First-principles data

We ran DFT (PBEsol) on Nb2CoNi3Si4 (C222) and found that its E_mix (ref. NbNi2Si2 and NbCo2Si2, both I4/mmm) is 8.026 meV/atom, its ν (Hill average) is 0.305, its aggregate compressional wave velocity VP is 6.930 km/s, its transverse acoustic velocity vT in polycrystalline form is 3.667 km/s and its θD from the mean sound velocity is 524.1 K.